DFT results

HSE06 predicts that the point defect P_N in beta-Si3N4 [P63/m, #176] (6h N site, q = -2, P off-site) (remark: its small supercell probably lowers the symmetry) has an on-site force constant of P (softest direction) of 6.2 eV/Å², an on-site force constant of P (intermediate direction) of 24.7 eV/Å² and an on-site force constant of P (stiffest direction) of 32.6 eV/Å².